When gaseous SiF3(OEt) (name: ethoxytrifluorosilane) is calculated with binary-encounter-Bethe (BEB) theory on G0W0 levels//ωB97X-D3(BJ) (remark: not checked against measurements), the total electron-impact ionization cross section at 15 eV is 0.385 Å², the total electron-impact ionization cross section at 20 eV is 2.28 Å², the total electron-impact ionization cross section at 30 eV is 6.31 Å², the total electron-impact ionization cross section at 50 eV is 10.4 Å², the total electron-impact ionization cross section at 70 eV is 11.9 Å² and the total electron-impact ionization cross section at 100 eV is 12.3 Å².
We ran r2SCAN+rVV10 on a dangling bond on twofold Al-coordinated O with H added near the interface between amorphous Al<sub>2</sub>O<sub>3</sub> and a MoS<sub>2</sub> monolayer (at a depth of 1.3 Å in amorphous Al<sub>2</sub>O<sub>3</sub> from interface 1) (remark: one site in one model; shallow levels aren't counted; a lower structure may be missing) and found that its stable charge across the gap of monolayer MoS2 is 0.00 e.
When Re on Si's site in beta-Si3N4 [P63/m] (charge +1, spin 1, about Cs symmetry, nucleus: Si with 4 N at 1.71 to 1.74 Å, 3.01 Å from the atom with the most spin, mean of 2 alike) is calculated with DD-PBE0 on HSE06 geometries, the net spin on the atom (in its Voronoi cell) is 0.014 electrons.
We ran optB86b-vdW on r2SCAN geometries on dissolved Be in W [Pm-3n] (remark: the same calculation in r2SCAN missed its lab check on differences between solutes) and found that its equilibrium activation energy of diffusion by vacancies, from its most stable site is 5.96 eV.
When gaseous MoO2(acac)2 (name: bis(acetylacetonato)dioxomolybdenum) is calculated with binary-encounter-Bethe (BEB) theory on G0W0 levels//ωB97X-D3(BJ) (remark: not checked against measurements), the total electron-impact ionization cross section at 70 eV is 38.7 Å², the total electron-impact ionization cross section at 100 eV is 38.6 Å², the total electron-impact ionization cross section at 200 eV is 31.8 Å², the total electron-impact ionization cross section at 500 eV is 19.2 Å² and the total electron-impact ionization cross section at 1000 eV is 11.8 Å².
When Au on Al's site in α-Al2O3 [R-3c] (charge +1, spin 1/2, about C1 symmetry, nucleus: Al with 6 O at 1.82 to 2.02 Å, 2.86 Å from the atom with the most spin) is calculated with PBEsol on HSE06 geometries (remark: the isotropic part lacks core polarization), the isotropic ²⁷Al hyperfine coupling a is -6.16 MHz and the axial ²⁷Al hyperfine coupling b (A∥ = a + 2b) is 0.45 MHz.
We ran optB88-vdW//rev-vdW-DF2 on C<sub>2</sub>H<sub>5</sub>(ads) → CH<sub>3</sub>CH(ads) + H(ads) on Al-terminated Ni<sub>2</sub>Al<sub>3</sub>(10-11) (remark: the same calculation in rev-vdW-DF2 missed its lab check) and found that its activation barrier from the adsorbed reactant is 1.52 eV.
When cleavage on the (01-12) plane of Sb [R-3m] (A7 structure, cut between atomic planes 2.92 Å apart) is calculated with r2SCAN, the density of broken bonds is 10.0 per nm² and the longitudinal elastic stiffness along the plane's normal is 110 GPa.